Crystal & Symmetry & Method & Result \\
\hline
C₂₂H₃₂MnN₁₂O₁₀ & P1̄ & r²SCAN+rVV10 & VB1–VB2 splitting in the spin channel of the VBM 0.17 eV; energy offset to the valence-band maximum of the other spin channel 1.64 eV \\
Li₃Cr₂NpS₆ & C2/m & DFT (r2SCAN) & VB1–VB2 splitting in the spin channel of the VBM 0.17 eV \\
CsBeVSe₃ & Cmcm & r²SCAN+rVV10 & VB1–VB2 splitting in the spin channel of the VBM 0.13 eV \\
Ba₃FeUSe₆ & R3̄c & r²SCAN+rVV10 & VB1–VB2 splitting in the spin channel of the VBM 0.00 eV \\
Cu₂UO₂(PO₄)₂ & C2/m & DFT (r2SCAN) & VB1–VB2 splitting in the spin channel of the VBM 0.00 eV \\
Cs₂NiF₅ & P4/mmm & r²SCAN+U & VB1–VB2 splitting in the spin channel of the VBM 0.38 eV \\
beta-NaFeO₂ & - & r²SCAN+U & VB1–VB2 splitting in the spin channel of the VBM 0.00 eV \\
BaTc(PO₄)₂ & C2/m & DFT (r2SCAN) & VB1–VB2 splitting in the spin channel of the VBM 0.20 eV \\
ZnCrAs₂O₇ & P2₁/c & r²SCAN+U & VB1–VB2 splitting in the spin channel of the VBM 0.01 eV \\
CsPuWO₆ & Imma & DFT (r2SCAN) & VB1–VB2 splitting in the spin channel of the VBM 0.00 eV \\
V₄O₃F₉ & C2 & r²SCAN+U & VB1–VB2 splitting in the spin channel of the VBM 0.17 eV \\
MnP₂O₈ & C2/c & r²SCAN+U & VB1–VB2 splitting in the spin channel of the VBM 0.00 eV \\
CsCaNpCl₆ & P3̄1c & r²SCAN+rVV10 & VB1–VB2 splitting in the spin channel of the VBM 0.00 eV; energy offset to the valence-band maximum of the other spin channel 2.86 eV \\
Tl₂TcBr₄Cl₂ & C2/m & r²SCAN+rVV10 & VB1–VB2 splitting in the spin channel of the VBM 0.00 eV \\
Tl₃AgNp₂S₆ & C2/m & r²SCAN+rVV10 & VB1–VB2 splitting in the spin channel of the VBM 0.13 eV \\
KCoO₂ & P4/nmm & r²SCAN+U & VB1–VB2 splitting in the spin channel of the VBM 0.43 eV \\
Eu₂SiSe₄ & P2₁/m & r²SCAN+rVV10 & VB1–VB2 splitting in the spin channel of the VBM 0.00 eV; energy offset to the valence-band maximum of the other spin channel 1.89 eV \\
Li2FeScO4 & Imma & r²SCAN+U & VB1–VB2 splitting in the spin channel of the VBM 0.12 eV \\
Ra₂PaAmO₆ & Fm3̄m & DFT (r2SCAN) & VB1–VB2 splitting in the spin channel of the VBM 0.00 eV \\
PbGa2NpBr8 & P2/m & r²SCAN+rVV10 & VB1–VB2 splitting in the spin channel of the VBM 0.07 eV \\
C₂₄H₁₆HgMn₂N₄S₆Sb₂ & P1̄ & r²SCAN+rVV10 & VB1–VB2 splitting in the spin channel of the VBM 0.00 eV \\
K3Ba2UO6 & C2/m & r²SCAN+U & VB1–VB2 splitting in the spin channel of the VBM 1.40 eV; energy offset to the valence-band maximum of the other spin channel 1.41 eV \\
Na₃Sc₂NpSe₆ & C2/m & DFT (r2SCAN) & VB1–VB2 splitting in the spin channel of the VBM 0.04 eV \\
CsCeSn2Br8 & P-1 & r²SCAN+U & VB1–VB2 splitting in the spin channel of the VBM 0.46 eV; energy offset to the valence-band maximum of the other spin channel 0.44 eV \\